At the MACE-MPA-0 (machine-learned potential) level, the (10-10) surface of MnFe in P-3m1, trigonal (8.5 Å film) shows a surface energy of 2.98 J/m².
According to r²SCAN+D3(BJ), TaNbMoS₅Se in P1, triclinic has a density of states within about 0.4 eV of the Fermi level of 0.580 states/eV per atom, a shear modulus (Hill average) of 34.34 GPa, a Young's modulus (Hill average) of 84.98 GPa, an energy of mixing from Ta2MoS5Se and Nb2MoS5Se in the Cm structure of -0.372 meV/atom and a Poisson's ratio (Hill average) of 0.237.
According to r²SCAN, Ca(V) in Y₂VO₅ in C2/c, monoclinic (1 in 4) has a lattice constant a of 15.26 Å, a lattice constant b of 6.928 Å, a lattice constant c of 10.40 Å, a mean distance from the doped site to its 4 nearest neighbours of 2.164 Å and a change in volume per atom of 4.238 %.
According to r²SCAN+D3(BJ), Sn₂S₂SeTe in Pm, monoclinic has a mean spacing of the layers of 6.232 Å.
According to PBE0, Al₆NAsSb₄ in C2, monoclinic (remark: doubtful) has a calculated widest gap near the Fermi level of 0.981 eV and a calculated gap between filled and empty levels of 0.981 eV.
According to r²SCAN+D3(BJ), the (11-20) surface of CdGaSbTe in R3m, rhombohedral (6.6 Å film) has a calculated smallest direct gap of 1.013 eV.
According to HSE06, Cd(Zn)× in CdZn₂STe₂ in C222, orthorhombic (24-atom cell) has a calculated widest gap near the Fermi level of 0.678 eV and a calculated gap between filled and empty levels of 0.678 eV.
At the vdW-DF-cx level, Pb(Al) in BeGaAlSe₄ in I-4, tetragonal (1 in 8) (remark: doubtful: it includes the strain energy of another functional's geometry) shows a substitution energy of 2.42 eV.